Computed values

LDA run on hexagonal Al3Au2Y [P6/mmm, hexagonal] finished: ΔEf = -0.67 eV atom⁻¹
BEEF-vdW run on tetragonal ordered LiMg0.5Zn0.5As [P-4m2, tetragonal] finished: ΔEf = -0.62 eV atom⁻¹